First-principles data

clean Ru(0001) vs. amorphous HfO2 with 6.7 OH/nm², initial uptake of (cyclopentadienyl)tris(dimethylamido)hafnium after the inhibitor trimethoxy(propyl)silane (100 Pa; a full layer wherever it stays), 10 Pa precursor partial pressure by transition-state theory on r²SCAN+rVV10 (no better than guessing on published processes) (remark: this method missed its lab check on sticking probabilities; first steps on ideal surfaces, not a film's selectivity; one patch of a glass that a learned potential made; this approach missed its lab check on selectivity; uptake on Ru(0001) may be too high) -> log10 uptake rate on Ru(0001) minus log10 uptake rate on HfO2 at 150 °C 17.9